* AlMo3 (Pm-3n), substitutional Ti impurity at the Al site (Ti_Al), element-rich limits at μi = μi(pure element) or where a vacancy formation energy reaches zero, other compounds neglected: RPBE on r²SCAN geometries (remark: not checked against measurements) heat of solution of bulk titanium at the Mo-rich limit -0.10 eV, heat of solution of bulk titanium at the Al-rich limit 0.83 eV
* hydroxylated (-111)-oriented monoclinic HfO2 surface with 2.3 × 10¹⁴ terminal and 2.3 × 10¹⁴ bridging OH per cm², band of the bend of OH bonded to two Hf (mixed with the bend of CH bonded to two C and Ru; the 2nd highest in wavenumber of 4 such; one mode per cell) at the reacting site after the step O-H* + RuCp2 → O-Ru(C5H5)* + CpH, supercell cross-section 1.3 nm²: rev-vdW-DF2 (remark: not checked against measurements; the product may have lower forms) integrated IR absorption intensity per cell, polarised along the surface normal 15 km/mol
* protonolysis reaction SiH(CH3)3(g) + CH3SH(g) → Si(CH3)3(SCH3)(g) + H2(g): ωB97M-V//ωB97X-D3(BJ) Eckart transmission coefficient for the highest-energy transition state at 100 °C 2.4, Eckart transmission coefficient for the highest-energy transition state at 200 °C 1.7, Eckart transmission coefficient for the highest-energy transition state at 300 °C 1.4, Eckart transmission coefficient for the highest-energy transition state at 400 °C 1.3
* corundum (aluminum oxide), substitutional Ca impurity at the Al site (Ca_Al), charge 0, spin 1/2, about C1 symmetry, nucleus: Al with 6 O at 1.85 to 1.97 Å, 2.85 Å from the atom with the most spin: HSE06 hybrid DFT (remark: the isotropic part lacks core polarization) a_iso(²⁷Al) -10.8 MHz, b(²⁷Al) = (A∥ − A_iso)/2 0.73 MHz
* elementary step AlHCl* → AlH* + Cl* at the Al/Ru-terminated (110) surface of RuAl: r²SCAN+rVV10//rev-vdW-DF2 (remark: this method puts whole depositions too far uphill; the slab's lower magnetic state isn't used) energy of reaction with all species adsorbed separately 0.70 eV
* sinoite (disilicon dinitride oxide), interstitial Cr diffusion, path: the lowest for long-range travel along one line, charge +2: DFT (PBEsol) (remark: a rival form or path lies close; the supercell may bias an open shell's anisotropy; not checked against measurements) strain derivative of the migration barrier for biaxial strain in the (001) plane (tensile positive) -28 meV/%, strain derivative of the migration barrier for uniaxial stress along [100] (tensile strain positive) -8 meV/%
* amorphous Ga-Zn mixed oxide with a molar Ga-to-Zn ratio of 1:1, O atom (bonded to 2 Ga and 2 Zn; 3.33 Å from the defect) at interstitial H (charge +1; as a hydroxyl; nearest metals Ga at 2.4 Å, Zn at 2.7 Å, Ga at 2.8 Å, Zn at 2.8 Å and Ga at 3.4 Å): HSE06 on r²SCAN geometries (remark: such values missed their lab check; a learned potential made the glass) electric quadrupole coupling constant C_Q of the O-17 nucleus 2.03 MHz
* the reaction SiH3F* → SiH3* + F* on Si/Ti-terminated Ti5Si3(0001): harmonic transition-state theory on RPBE//rev-vdW-DF2 (remark: the program warned about an electronic state; it probably has a faster way to split) log10(kf/s⁻¹) at 200 °C 9.1, log10(kf/s⁻¹) at 300 °C 9.9, log10(kf/s⁻¹) at 400 °C 10.3, log10(k_rev/s⁻¹) at 300 °C, per site at unit coverages 2.6, base-10 logarithm of the reactive sticking coefficient at 300 °C 0.0
* a-InGaZnO4 (low density, 4.75 g/cc), O atom (neighbours Zn at 1.96 Å (which has 4 O), In at 2.28 Å (5 O), In at 2.30 Å (6 O), In at 2.31 Å (3 O); 3.04 Å from the defect) at an O vacancy with one H 3.0 Å away (charge -1; as H on metal; the missing O was bonded to 2 In and 1 Zn; the metals nearest to the vacant site are In at 1.4 Å, In at 2.4 Å, Zn at 2.6 Å, Ga at 3.1 Å and In at 3.7 Å): HSE06 ΔSCF on r²SCAN geometries (remark: not checked against measurements; a learned potential made the glass; metals trap two of the electrons, and in HSE06 such forms are almost never as stable as charge +1; without the cell's charged background, about 0.2 eV higher per unit of positive charge) O 1s core-level shift (CLS) from the mean O binding energy in the pristine film -0.92 eV
* an extra Ir atom in organosilicate glass (SiCOH) with CH2 as a quarter of its bridges, charge +1, Fermi level at mid-gap, mean over cells' lowest sites: PBEsol on r²SCAN geometries (remark: not checked against measurements; the glass is a bond-switching model) solution energy referenced to bulk Ir 4.43 eV, E_sol (ref. free Ir atom) -3.95 eV
* Si(001)-(2×1) with all other surface sites capped by H, reaction GeH3SiH3(g) → GeH3* + SiH3* (dissociative adsorption) at neighbouring atoms of two dimers in one row (bare Si and bare Si), periodic surface cell, 2.36 nm²: RPBE//r²SCAN+rVV10 (remark: r2SCAN+rVV10 missed its lab check on barriers; other bonds change too; the product isn't quite the equation's) reverse activation energy 1.22 eV
* decomposition of Al(Me-amd)Cl2* to AlCl2* + Me-amd* on the Al-terminated (100) face of NiAl, Me-amd: N,N'-dimethylacetamidinate: harmonic transition-state theory on RPBE//rev-vdW-DF2 (remark: a lower minimum than the products' lies just after the saddle) log10(k_rev/s⁻¹) at 300 °C, per site at unit coverages 9.3
* Be on Ru's site in amorphous Ru80P20, mean over sites: r2SCAN meta-GGA (remark: this method missed its lab check; a learned potential made the glass; some hops end in hardly any well; sites were chosen for an easy hop of the host's atom) difference in vacancy-mediated diffusion activation energy from Ru self-diffusion, taken as barrier difference less vacancy binding energy -0.54 eV
* monoclinic zirconium dioxide (P21/c), C–Ga defect pair (C_O–Ga_Zr), charge +1, on the O site with 3 Zr at 2.05 to 2.16 Å, atom: C with 2 O at 1.43 to 1.44 Å, 1 Ga at 1.89 Å and 1 Zr at 2.40 Å, part of the defect: r²SCAN ΔSCF (remark: such values missed their lab check; less sure, as charge may have moved towards the hole) C 1s binding energy minus that of interstitial carbon in charge state +4 -6.71 eV, final-state relaxation contribution to the C 1s BE shift (reference: C interstitial at charge +4) -1.11 eV
* gas-phase complex formed between ZrCl4 and HN(CH3)2 before protolysis releases HCl and leaves Zr(N(CH3)2)Cl3, singlet state: ωB97X-D3(BJ) entropy difference ΔS vs. free reactants (298 K, 1 bar) -161.8 J/(mol K), Hirshfeld group charge Q of the atoms originating from the first reactant -0.23 e
* zero-bias MIM junction of FE Hf0.5Zr0.5O2(001) (Pca2_1) with Mo(110) on both sides, 8 cation planes, ordered alloy, bcc Mo strained to fit the film, single-domain abrupt model, P vs cubic fluorite, top-interface electrode layer of Pt instead of Mo, P↓ away from the top: PBEsol on r²SCAN+rVV10 geometries (remark: not checked against measurements; an electrode reconstructed) out-of-plane internal field E_int in the film (positive if parallel to the polarization) -3.9 MV/cm